Task: estimate the rMS-RPBEl result for Ir1 Mo1 Ti1 V1 (F-43m).
Answer: density of states within about 0.2 eV of the Fermi energy 0.322 states/eV per atom and mean carrier speed at the Fermi energy 3.492 10⁵ m/s

Q: What does HSE06 give for Al2 Ga1 Zr1 (I4/mmm) (remark: without LO-TO splitting)?
A: The top zone-centre optical mode is 297 cm^-1.

Task: estimate the PBEsol result for In1 Sn1 Zr2 (P4/mmm).
Answer: formation energy from the elements -0.4 eV atom⁻¹

Q: What does MACE-MPA-0 (machine-learned potential) give for SiGe (I212121)?
A: The average volume per atom is 22 Å³ per atom.

Task: estimate the r2SCAN result for HfZrMo2Si2 (Cm) (on the lattice of HfZrTa2Si2).
Answer: ρ(300 K) 60 micro-ohm cm

Q: What does PET-OMat-S (machine-learned potential) give for Hf4 N4 Sc1 (I4/m) (remark: without LO-TO splitting)?
A: The top zone-centre optical mode is 545 cm^-1.

Q: What does AM05 give for As1 Ca4 O1 P1 (I4mm)?
A: The harmonic average of the effective mass of holes over crystal directions is 0.376 m0.

Q: What does HISS+SOC give for Ir2 Pt1 Ti3 (P4/mmm) (+2.4% isotropic strain within the (001) plane)?
A: The density of states within about 0.2 eV of the Fermi energy is 0.710 states/eV per atom, the total energy per atom referenced to zero strain is 23.83 meV per atom and the mean in-plane normal stress in the tension-positive convention is 7.848 GPa.

Q: What does HSEsol give for Ru4Cu3NiP4 (P-43m) (remark: doubtful)?
A: The density of states within about 0.4 eV of the Fermi energy is 0.292 states/eV per atom.

Q: What does TASK give for I1 La1 Na2 O6 (R-3) (-2% isotropic strain within the (11-20) plane)?
A: The calculated band-gap energy is 3.9 eV.

Task: estimate the r2SCAN result for BeZnTeS (Pm).
Answer: low-frequency dielectric constant 9

Q: What does HSE06 give for ZnWN2 (P63mc) (remark: doubtful)?
A: The calculated band-gap energy is 0.3 eV.

Task: estimate the HSE06 result for Nb1 P2 Pd2 (P-3m1).
Answer: calculated band-gap energy 0.0 eV

Task: estimate the LDA result for BeCdZn2Te4 (Cm) (remark: doubtful: it includes the strain energy of another functional's geometry).
Answer: formation energy from the elements -0.3 eV atom⁻¹

Task: estimate the HSE06 result for Zn2HgO3 (C2/m).
Answer: average volume per atom 12 Å³ per atom

Task: estimate the HSE06 result for MoPt2-type VPt$_{2}$ (-1% isotropic strain within the (001) plane) (remark: without LO-TO splitting).
Answer: top zone-centre optical mode 250 cm^-1